DFT results

Formula  Symmetry  Method  Result  measured
ZrSiO4  Pmmm  HSE06@PBE  calculated band gap 3.4 eV  ZrSiO4 (phase not stated): band gap 6.5 eV
NaLi3V4O12  C2  PBE+U  lattice constant a 11.37 Å; lattice constant b 11.89 Å; lattice constant c 5.821 Å; β of the conventional cell 120.6 °  -
titanium niobium aluminum carbide (TiNbAlC)  P-3m1  GGA-PBE  volume 14 Å³ per atom  -
magnesium iron vanadium oxide (Mg2FeVO6)  P4/mmm  PET-OMat-S (machine-learned potential)  volume 11 Å³ per atom  -